Within rev-vdW-DF2, the surface reaction Ru(dmbd)(CO)3* -> Ru(CH3C(CH)C(CH2)CH3)(CO)3* + H* over the (10-15) facet of Ru precovered with 5.9 CO per nm² (1.69 nm² cell, dmbd: 2,3-dimethylbutadiene) (remark: this method missed its lab check on clean surfaces' barriers; the clean surface was searched harder than the layer) is found to have a transition-state destabilization relative to the clean surface, both energies referenced to the gas (positive = less stable) of 0.62 eV.

Within r²SCAN ΔSCF, a Zn atom (neighbours O at 1.92, 1.97, 1.97 and 2.12 Å; nearest metal Ga at 2.79 Å) in amorphous Ga-Zn-O with Ga:Zn = 1:2 (defect-free, quenched sample 6) (remark: not checked against measurements; a learned potential made the glass) is found to have a Zn 2p BE shift vs. mean Zn BE of the defect-free film of -0.07 eV.